DFT results

| compound | space group | system | theory | remark | result |
|---|---|---|---|---|---|
| Ti$_{4}$AlSiN$_{2}$ | P-6m2, hexagonal | neutral vacant Al site, 32-atom cell | HSE06 | - | electronic density of states near the Fermi level (within about 0.4 eV) 0.404 states/eV per atom |
| modified-fluorite RuO$_{2}$ | - | substitutional Si impurity at the O site, 12.5% Si | r²SCAN | - | electronic density of states near the Fermi level (within about 0.4 eV) 0.731 states/eV per atom |
| MgHfPd$_{2}$ | Fm-3m, cubic | - | SG4 | - | electronic density of states near the Fermi level (within about 0.4 eV) 0.593 states/eV per atom |
| Sc$_{2}$SbBi | Pbcm, orthorhombic | - | LDA | - | electronic density of states near the Fermi level (within about 0.4 eV) 0.291 states/eV per atom |
| SrMgCu$_{10}$ | Pmmm, orthorhombic | neutral vacant Cu site (site 4 of 5), 24-atom cell | r²SCAN | - | electronic density of states near the Fermi level (within about 0.4 eV) 0.331 states/eV per atom |
| SnPtS$_{3}$Te | Cm, monoclinic | substitutional Bi impurity at the Te site (site 1 of 2), 1 in 4 | rVV10 | - | electronic density of states near the Fermi level (within about 0.4 eV) 0.325 states/eV per atom |
| Ca$_{2}$Cu$_{3}$ZnGa$_{4}$ | P-4m2, tetragonal | - | r2SCAN+SOC | - | electronic density of states near the Fermi level (within about 0.4 eV) 0.402 states/eV per atom |
| ZrTiSe$_{4}$ | P2/m, monoclinic | substitutional As impurity at the Se site (next to 1 Ti and 2 Zr), 1 in 16 | HSE12 | - | electronic density of states near the Fermi level (within about 0.4 eV) 0.172 states/eV per atom |
| Co$_{7}$NiSiGe$_{3}$ | Pm, monoclinic | - | r²SCAN | - | electronic density of states near the Fermi level (within about 0.4 eV) 0.673 states/eV per atom; spin polarization near E$_{F}$ -37.99 %; largest atomic spin magnetic moment 1.133 Bohr magnetons |
| BaCoO$_{2}$ | P3$_{1}$21, trigonal | neutral vacant Co site, 36-atom cell | PBEsol | - | electronic density of states near the Fermi level (within about 0.4 eV) 0.555 states/eV per atom; spin polarization near E$_{F}$ -72.01 %; total spin magnetic moment of the cell 26 Bohr magnetons; largest atomic spin magnetic moment 2.396 Bohr magnetons |
| Pd$_{2}$SnSe$_{3}$ | P-3m1, trigonal | - | r²SCAN | - | electronic density of states near the Fermi level (within about 0.4 eV) 0.489 states/eV per atom |
| TiSnSSe$_{3}$ | - | neutral vacant Se site (site 5 of 6) in a sheet, 36-atom cell | PBEsol | - | electronic density of states near the Fermi level (within about 0.4 eV) 0.235 states/eV per atom |
| Hf$_{2}$Ni$_{2}$Si$_{3}$ | P2$_{1}$/m, monoclinic | neutral vacant Si site (6-fold site), 28-atom cell | vdW-DF2 | - | electronic density of states near the Fermi level (within about 0.4 eV) 0.454 states/eV per atom |
| Nb$_{6}$C$_{3}$N | R3, rhombohedral | substitutional Ge impurity at the C site (site 1 of 3), 1 in 12 | r2SCAN+SOC | - | electronic density of states near the Fermi level (within about 0.4 eV) 0.416 states/eV per atom |
| VWGeSi3 | P4mm | Sb substituting for Ge, 1 in 4 | SOGGA | - | electronic density of states near the Fermi level (within about 0.4 eV) 0.304 states/eV per atom |
| PtPd3Sb | C2/m | - | PBEsol | - | electronic density of states near the Fermi level (within about 0.4 eV) 0.663 states/eV per atom |
| BaZn$_{2}$Bi$_{2}$ | I4/mmm, tetragonal | substitutional P impurity at the Bi site, 10% P | PBEsol | - | electronic density of states near the Fermi level (within about 0.4 eV) 0.264 states/eV per atom |
| Ti$_{3}$Ta$_{2}$NbRu$_{6}$ | P4mm, tetragonal | neutral Nb antisite on the Ti site (site 1 of 3), 24-atom cell | PBEsol | - | electronic density of states near the Fermi level (within about 0.4 eV) 1.081 states/eV per atom |
| Sc$_{4}$Pd$_{2}$CuGa | R-3m, rhombohedral | - | LDA | - | electronic density of states near the Fermi level (within about 0.4 eV) 0.748 states/eV per atom |
| Ba3Ti2MoO9 | P-3m1 | neutral Ti vacancy, 30-atom cell | r²SCAN | - | electronic density of states near the Fermi level (within about 0.4 eV) 0.000 states/eV per atom |
| HfZr$_{3}$P$_{4}$ | P3m1, trigonal | neutral native P interstitial, 32-atom cell | r²SCAN | - | electronic density of states near the Fermi level (within about 0.4 eV) 0.401 states/eV per atom |
| MgPt$_{9}$Al$_{2}$ | P4/mmm, tetragonal | neutral Mg antisite on the Pt site (site 2 of 4), 48-atom cell | r²SCAN | - | electronic density of states near the Fermi level (within about 0.4 eV) 0.570 states/eV per atom |
| AuAgIn | I4mm, tetragonal | substitutional Mg impurity at the In site, 20% Mg | r²SCAN | - | electronic density of states near the Fermi level (within about 0.4 eV) 0.289 states/eV per atom |
| Ta6Cr5Mn | Immm | - | r2SCAN+SOC | - | electronic density of states near the Fermi level (within about 0.4 eV) 0.954 states/eV per atom |
| MoPt$_{2}$Ag | P4/mmm, tetragonal | - | r²SCAN | - | electronic density of states near the Fermi level (within about 0.4 eV) 0.564 states/eV per atom |
| Pd2AgCu5 | I4/mmm | - | HSE06 | - | electronic density of states near the Fermi level (within about 0.4 eV) 0.229 states/eV per atom |
| CaRhAl5 | P4/mmm | Pb substituting for Al (12-fold site), 1 in 20 | r2SCAN+SOC | - | electronic density of states near the Fermi level (within about 0.4 eV) 0.305 states/eV per atom |
| A15 Nb$_{3}$Ir | - | substitutional Lu impurity at the Nb site, 2.08% Lu | HSE06 | - | electronic density of states near the Fermi level (within about 0.4 eV) 0.423 states/eV per atom |
| V$_{3}$W$_{2}$Al | P4/mmm, tetragonal | substitutional Tl impurity at the Al site, 1 in 4 | r²SCAN | doubtful: the average over energy may be far from the value at the Fermi level itself, and can even change the other way | electronic density of states near the Fermi level (within about 0.4 eV) 0.785 states/eV per atom |
| SrPd$_{12}$ | Immm, orthorhombic | substitutional Cu impurity at the Pd site (site 2 of 3), 1 in 24 | HSE06 | - | electronic density of states near the Fermi level (within about 0.4 eV) 0.805 states/eV per atom |
| fcc Co | - | substitutional Hf impurity, 1 in 27 | vdW-DF-cx | - | electronic density of states near the Fermi level (within about 0.4 eV) 1.201 states/eV per atom; spin polarization near E$_{F}$ -63.88 %; total spin magnetic moment of the cell 39.83 Bohr magnetons; largest atomic spin magnetic moment 1.668 Bohr magnetons |
| Cu$_{3}$Al | Pmmn, orthorhombic | substitutional Bi impurity at the Al site, 1 in 8 | HSEsol | - | electronic density of states near the Fermi level (within about 0.4 eV) 0.246 states/eV per atom |